Task: estimate the r²SCAN result for the 13 non-hydroxyl O atoms (those within 4 Å of the defect) at interstitial H (charge -1; as a hydroxyl; nearest metals Ga at 2.6 Å, Ga at 2.6 Å, Zn at 3.1 Å, Zn at 3.1 Å and Zn at 3.2 Å) in InGaZnO4 quenched into the amorphous state at 3 K ps⁻¹ (remark: not checked against measurements; a learned potential made the glass; metals trap two of the electrons, and in HSE06 such forms are almost never as stable as charge +1; includes a lasting rearrangement of the glass; without the cell's charged background, about 0.2 eV higher per unit of positive charge).
Answer: mean initial-state chemical shift in O 1s binding energy with respect to the same sites in the defect-free host -0.01 eV

Task: estimate the rev-vdW-DF2 result for the transition-state structure for C diffusing into the Pd(111) slab (1.7 C atoms/nm², between its most stable site up to 2.15 Å deep and that 2.15 to 4.3 Å deep).
Answer: ν⊥(C) (lower of two modes perpendicular to the path, fixed host) 767 cm-1 and higher frequency of the two C modes orthogonal to the reaction coordinate in a rigid host 771 cm-1

Task: estimate the scalar-relativistic ωB97M-V result for the arsenic–tungsten neutral-atom pair in isolation (lowest electronic state found, relative to the separate atoms) (remark: not checked against measurements; lacks spin-orbit coupling, which matters here).
Answer: pair interaction energy at an interatomic distance of 1.6 Å 10.00 eV, pair interaction energy at an interatomic distance of 1.8 Å 1.104 eV, pair interaction energy at an interatomic distance of 2 Å -2.225 eV and pair interaction energy at an interatomic distance of 2.2 Å -3.016 eV

Task: estimate the ωB97X-D3(BJ) result for the gas-phase ligand exchange ScCl3 + Al(CH3)3 → Sc(CH3)Cl2 + Al(CH3)2Cl.
Answer: newly formed Al–Cl bond distance in product 2 2.11 Å, Al-Cl Mayer BO (bond formed, product 2) 1.14 and charge on the aluminum centre in the second product by Hirshfeld partitioning 0.58 e

Task: estimate the optB88-vdW//r²SCAN+rVV10 result for the reaction [C4H9S]* + Hf(NO3)4 → NO3* + [C4H9S]Hf(NO3)3 at a full inhibitor layer of butanethiol (bound by BuSH → C4H9S* + ½ H2; 6.1 per nm²), less one molecule per cell, on pristine Cu(111) (1.48 nm² cell) (remark: not checked against measurements).
Answer: ΔEr for non-interacting reactants going to non-interacting products 1.44 eV

Task: estimate the scalar-relativistic r²SCAN result for the neon–tungsten neutral-atom pair in isolation (lowest electronic state found).
Answer: relative energy E_rel of the second-lowest vs. the lowest electronic configuration found at 2.4 Å 0.70 eV, relative energy E_rel of the second-lowest vs. the lowest electronic configuration found at 2.6 Å 0.72 eV, relative energy E_rel of the second-lowest vs. the lowest electronic configuration found at 2.8 Å 0.70 eV and relative energy E_rel of the second-lowest vs. the lowest electronic configuration found at 3 Å 0.68 eV

Q: What does r²SCAN with semicore states give for the 84 O atoms in amorphous In-Ga-Zn-O (In:Ga:Zn = 1:3:6) (defect-free, quenched sample 4) (remark: such values missed their lab check; a learned potential made the glass)?
A: The average absolute nuclear quadrupole coupling constant C_Q of ¹⁷O across all sites is 3.49 MHz, the mean oxygen-17 quadrupolar coupling magnitude C_Q for the 32 atoms with 3 metal nearest neighbours is 4.86 MHz and the mean oxygen-17 quadrupolar coupling magnitude C_Q for the 52 atoms with 4 metal nearest neighbours is 2.65 MHz.

Task: estimate the transition-state theory on HSE06-D3(BJ)//r²SCAN+rVV10 result for the etch step (*Si)2SiF2 + HF(g) + HF(g) → (*Si)SiF3 + *SiH + HF(g) (HF breaking the Si-Si back bond, with a second HF as the proton's relay; once the site has reacted with 1 HF) on Si(100)-(2×1), with one H on each dimer atom (1.18 nm² cell) (remark: r2SCAN+rVV10 missed its lab check on barriers; other bonds change too).
Answer: log10(k/s⁻¹) from the adsorbed state at 25 °C -16.3, log10(k/s⁻¹) from the adsorbed state at 250 °C -4.6 and log10(k/s⁻¹) from the adsorbed state at 600 °C 1.6

Q: What does PBEsol ΔSCF on r²SCAN+rVV10 geometries give for a surface Mo atom (bonded to O and 10 Mo, and to C of the adsorbate; 1.2 Å below the adsorbate-free surface's top heavy atom) beside intact adsorbed 3-hexyne on p(2×1)-O/Mo(110) (0.5 ML, threefold hollow) (coverage 0.89 per nm²) (remark: its lab check passed, but had no case like this; a bond of the surface opens)?
A: The Mo 3d5/2 BE (vs. EF, one-point calibration to experiment) is 227.91 eV and the EB(Mo 3d5/2) − EB(substrate Mo 3d5/2) is 0.01 eV.

Task: estimate the RPBE//r²SCAN+rVV10 result for the reaction O(surface) + 1/2 S2(g) → S(surface) + 1/2 O2(g) on initially bare bixbyite In2O3(111), after replacing 3.4 O per nm² by S (1.78 nm² cell) (remark: not checked against measurements).
Answer: coverage-averaged reaction energy, 0 → this coverage 0.59 eV

Task: estimate the transition-state theory on rev-vdW-DF2//r²SCAN+rVV10 result for the ligand transfer F* + Zn(CH3)2 → CH3* + ZnF(CH3), which hands CH3 to a top Hf atom (originally bonded to 5 F and 1 O) on amorphous HfO2 with 6.7 F per nm² (1.19 nm² cell) (remark: r2SCAN+rVV10 missed its lab check on barriers; a higher saddle may lie on the way; a lower path may exist; one patch of a glass that a learned potential made; the barrier may be largely the molecule's release from another site; the products lie above the transition state; the surface is metastable, as it has a lower form).
Answer: log10 of the rate per vacant site in s⁻¹ for barrier crossing from the gas phase, 1 Torr and 150 °C -6.2, log10 of the rate per vacant site in s⁻¹ for barrier crossing from the gas phase, 1 Torr and 250 °C -4.7, log10 of the rate per vacant site in s⁻¹ for barrier crossing from the gas phase, 1 Torr and 350 °C -3.7, log10(k/s⁻¹) from the adsorbed state at 150 °C -1.0, log10(k/s⁻¹) from the adsorbed state at 250 °C 1.8 and log10(k/s⁻¹) from the adsorbed state at 350 °C 3.6

Q: What does a mean-field microkinetic model on r²SCAN+rVV10//rev-vdW-DF2 (worse than guessing on published processes) give for thermal (plasma-free) ALD of Ru on Ru(10-15), RuO4 + SiH4 chemistry (doses: 10 Pa for 2 s then 100 Pa for 10 s, with 5 s purges) (remark: this model missed its lab check; every site acts as a step edge in the model; saturation is unsure, as dense layers rebuild the surface; no growth of Ru, with solid SiO2 favoured; that may be false, as this functional puts deposition too far uphill)?
A: The net growth per cycle (GPC) of Ru at 100 °C is 0.00 atoms/nm², the net growth per cycle (GPC) of Ru at 200 °C is 0.00 atoms/nm², the net growth per cycle (GPC) of Ru at 300 °C is 0.00 atoms/nm² and the net growth per cycle (GPC) of Ru at 400 °C is 0.11 atoms/nm².

Q: What does harmonic transition-state theory on r²SCAN+rVV10//rev-vdW-DF2 give for Al(CH3)3Cl(ads) → Al(CH3)2Cl(ads) + CH3(ads) on RuAl(100) with Al termination (remark: the same calculation in rev-vdW-DF2 missed its lab check on barriers; only an estimate, as no saddle converged)?
A: The log10 of the backward rate constant in site⁻¹ s⁻¹ at 300 °C and unit coverages is 7.3.

Task: estimate the a collision-limit estimate on CCSD(T)//PBE0-D3(BJ) result for the gas-phase reaction HfF4(thf) → HfF4 + THF (thf: tetrahydrofuran) (remark: not checked against measurements).
Answer: log10 k∞ (s⁻¹), upper bound, 200 °C 6.0, log10 k∞ (s⁻¹), upper bound, 300 °C 8.0 and log10 k∞ (s⁻¹), upper bound, 400 °C 9.4

Task: estimate the r²SCAN+rVV10 result for one Cr atom on a free-standing h-BN monolayer with a four-atom vacancy (one B atom plus its three nearest neighbors removed) (remark: this method missed its lab check).
Answer: binding energy at the most stable site, relative to the free atom (positive = bound) 1.57 eV, adsorption energy at the most stable site relative to bulk Cr, negative if more stable than the bulk 2.17 eV and energy change from an adatom on the pristine sheet to the most stable site -1.32 eV

Q: What does ωB97M-V/SMD//B3LYP-D4 with no outer waters give for [La(C2H3O2)(H2O)8]²⁺(aq) (tricapped trigonal prismatic, singlet, ligand bound by 1 carboxyl O; ligand, in any protonation state: acetate)?
A: The WBI of the La–O bond to the ligand's carboxyl group is 0.30, the min. La–O(aqua) Wiberg bond order (WBO) is 0.23 and the highest WBI among the La–H2O bonds is 0.26.

Task: estimate the HSE06 on r²SCAN+rVV10 geometries result for wurtzite Al0.67Sc0.33N with La on 16.7% of the cation sites ((0001) film at +2% biaxial strain, one quasi-random Al24Sc16La8N48 cell, lowest unconstrained path found for polarization reversal in 48 formula units) (remark: not checked against measurements).
Answer: energy barrier to polarisation reversal, ΔEb 24.9 meV per formula unit

Task: estimate the transition-state theory on r²SCAN+rVV10 result for the reaction Si-O + NH3 → Si-NH2 + H-O of one molecule with one Si-O bond in MgSiO3 glass (at one 1.65 Å bond picked for a low transition state, with the attacked Si bonded to 4 O, and the leaving O to 1 Si and 2 Mg at angles of 93° and 113° to the bond) (remark: not checked against measurements; a learned potential made the glass; other bonds change too; may be several orders of magnitude too high; the search is unsure in glasses with a metal; the highest of 2 saddles; includes the molecule's move from another atom, where it may react more easily; rough, as the saddle's unstable mode wasn't resolved; no tunnelling or back reaction).
Answer: common logarithm of the rate constant in s⁻¹ at T = 25 °C, given a molecule neighboring the bond -19.5

Task: estimate the scalar-relativistic CCSD(T) result for the aluminum–manganese neutral-atom pair in isolation (lowest electronic state found, relative to the separate atoms) (remark: not checked against measurements).
Answer: pair interaction energy at an interatomic distance of 2 Å 1.254 eV and pair interaction energy at an interatomic distance of 2.2 Å 0.339 eV

Task: estimate the LDA result for perovskite CaHfO3 ((110) film at -2% biaxial strain, space group Pnma, pseudocubic axes a ≤ b, single domain at 0 K and fixed strain) (remark: not checked against measurements).
Answer: smallest principal component of the static permittivity tensor 23.0, second-largest eigenvalue of the total (electronic + ionic) dielectric tensor 23.9 and largest principal component of the total (electronic + ionic) static dielectric tensor 28.6

Task: estimate the ωB97M-V//ωB97X-D3(BJ) result for the gas-phase DEA reaction ScCl3(C2H4) + e⁻ → ScCl2(C2H4)⁻ + Cl (remark: not checked against measurements).
Answer: thermochemical reaction threshold ΔE(0 K) 2.53 eV

Task: estimate the HSE06 result for Sr(Zr) in polar orthorhombic ZrO2 (remark: this charge state isn't settled).
Answer: nearest-neighbour Sr–O distance, charge state -2 2.27 Å and Sr dopant offset from the lattice site at q = -2 0.10 Å

Task: estimate the optB88-vdW//r²SCAN+rVV10 result for a full inhibitor layer of ethanethiol (bound by EtSH → C2H5S* + ½ H2) on pristine W(110) (1.48 nm² cell, 6.1 molecules per nm²) (remark: r2SCAN+rVV10 missed its lab check on layers' densities and losses; the full layer's count is a toss-up).
Answer: average energy change of the reaction per molecule -2.29 eV and reaction energy of re-inserting the least stable molecule into the layer -2.31 eV

Q: What does rev-vdW-DF2 give for the reaction TaBr5(g) + 13/4 SiHCl3(g) + 13/4 H2(g) → TaSi2(s) + 5/4 SiBr4(g) + 39/4 HCl(g) (remark: this method missed its lab check, putting depositions too far uphill)?
A: The reaction energy from total electronic energies is 6.25 eV, the ΔG_rxn (200 °C, each gas at 1 bar) is 3.98 eV, the ΔG_rxn (300 °C, each gas at 1 bar) is 3.52 eV and the ΔG_rxn (400 °C, each gas at 1 bar) is 3.07 eV.